First-principles data

With PBEsol+DMFT at 600 K with a fixed double counting, we obtain for the manganese bismuth antimonide Mn2BiSb in P-3m1 (double counting: fixed, kelvin: 600) a magnetic ions' share of the states at the poorer edge of the gap by DMFT, taken as 0 if there is no gap or a wide band sets it of 0.0 %.
With r²SCAN+rVV10, we obtain for the cesium potassium yttrium bromide Cs2KYBr6 in P2_1/c a net moment of 0.00 μB per atom.
Calculations on CdGeLi2O4 in I-42m with r²SCANh yield an energy of formation of -1.93 eV per atom.
Calculations on the thallium niobium vanadium chloride Tl2NbVCl6 in P-3m1 with r²SCAN+rVV10 yield a volume of 24.6 Å³ per atom.